Simulation summary

Task: estimate the LDA result for monoclinic Zn2RbI5 [C2].
Answer: mean electron effective mass 0.33 m_e

Task: estimate the HISS result for C2N2O6S2 [C2/c] (at 4.5 GPa).
Answer: mean electron effective mass 2.78 m_e

Q: What does r2SCAN give for rhombohedral Pb7S5SeTe [R3m] (remark: doubtful)?
A: The mean electron effective mass is 0.18 m_e.

Q: What does optB88-vdW give for tetragonal VCu2AgSe4 [P-42m] (remark: doubtful)?
A: The mean electron effective mass is 1.98 m_e.

Q: What does PBEsol give for trigonal NiPt2Ti3Si3 [P3m1] (+2% [11-20] uniaxial strain, lateral dimensions fixed) (remark: doubtful)?
A: The mean electron effective mass is 1.98 m_e.

Task: estimate the optB88-vdW result for monoclinic Al4BAs3Sb2 [Cm].
Answer: mean electron effective mass 0.28 m_e

Task: estimate the r2SCAN result for Cs2YBiS4 [P2/m].
Answer: mean electron effective mass 0.40 m_e

Q: What does SG4 give for 36H-SiC [P3m1] (-0.75% biaxial strain in the (0001) plane)?
A: The mean electron effective mass is 0.50 m_e.
Experiment gives unstrained SiC (phase not stated) an electron mass of 0.6 m_e (mean value).